Simulation summary

1. Mg2MnCdSeTe3 (No. 6): HSE06 (remark: not the ground state) magnetic moment per atom 0.6 μB per atom
2. MnPd (No. 123), +2% biaxial strain parallel to (001): PBEsol+SOC (remark: not the ground state) maximum local spin moment 3.877 μ_B, highest atom-resolved orbital moment mL in absolute value 0.029 μ_B; vs observed: unstrained MnPd (CuAuI type, P4/mmm): ordered moment 4.4 μB (for Mn, 298 K, neutron diffraction)
3. Pt2Cu3Al2 (No. 160): r²SCAN average DOS within approximately ±0.2 eV of the Fermi level 0.400 states/eV per atom
4. Cs3K2AuAs2 (R-3m): PBEsol+D3 (remark: doubtful: it includes the strain energy of another functional's geometry) formation enthalpy -0.4 eV atom⁻¹
5. orthorhombic MgSiN2, ε_[001] = +0.8%, uniaxial: TASK mh* (harmonic average over directions) 1.438 m₀
6. Cd2ZnSb2 (No. 156), at the lattice parameters of Mg2ZnSb2: PBEsol average DOS within approximately ±0.2 eV of the Fermi level 0.329 states/eV per atom
7. wurtzite GaAs, +3% biaxial strain parallel to (11-20): HSE06 CBM effective mass 0.05 m₀; vs observed: unstrained GaAs (cubic (Td), F-43m): electron mass 0.066 m_e (single crystal)
8. HfSiO4 (No. 65), -1.2% biaxial strain parallel to (010): PBEsol CBM effective mass 0.55 m₀
9. Cd4OS3 (No. 31), ε_[100] = +1.5%, uniaxial: SevenNet-l3i5 (machine-learned potential) elastic strain energy 0.748 meV per atom, stress along the uniaxial loading direction (positive for tension) 0.680 GPa
10. Li2Ga2SiS6 (No. 9): PBEsol mean atomic volume 20 Å³ per atom
11. Ni3Fe (No. 59): PBEsol+DMFT largest paramagnetic-state d-shell local moment at long times 2.426 μ_B, largest unscreened (instantaneous) d-shell local moment 2.690 μ_B
12. HfZrPt12In2 (No. 139): r²SCAN density 18.23 g/cm3, ⟨dNN⟩ 2.816 Å, lattice constant a 5.688 Å, lattice parameter c 16.00 Å, average Pt-site bond length (12 nearest neighbors) 2.839 Å